Calculated properties

Calculations on a (01-12) slab of 3R-LaCuO2 (against: GaAs) with band alignment (HSE06, as a correction to r2SCAN+rVV10) yield a barrier for electrons from GaAs by HSE06 at the most stable face of 2.47 eV, a barrier for holes from GaAs by HSE06 at the most stable face of -0.03 eV and a limiting barrier from GaAs by HSE06 of -0.03 eV. Calculations on a (100) slab of SrCu2O2 (I4_1/amd) (against: GaAs) with band alignment (HSE06, as a correction to r2SCAN+rVV10) yield a barrier for electrons from GaAs by HSE06 at the most stable face of 2.54 eV, a barrier for holes from GaAs by HSE06 at the most stable face of -0.85 eV and a limiting barrier from GaAs by HSE06 of -0.85 eV. Calculations on a (101) slab of CsPrTeCl2 (Pnma) (against: GaAs) with band alignment (HSE06, as a correction to r2SCAN+rVV10) (remark: 4f levels left out) yield a barrier for electrons from GaAs by HSE06 at the most stable face of 1.19 eV, a barrier for holes from GaAs by HSE06 at the most stable face of -0.02 eV and a limiting barrier from GaAs by HSE06 of -0.02 eV. Calculations on the (10-10) surface of hexagonal Dy(OH)3 (P63/m) (against: GaAs) with band alignment (HSE06, as a correction to r2SCAN+rVV10) (remark: 4f levels left out) yield a barrier for electrons from GaAs by HSE06 at the most stable face of 2.80 eV, a barrier for holes from GaAs by HSE06 at the most stable face of 1.29 eV and a limiting barrier from GaAs by HSE06 of 1.29 eV.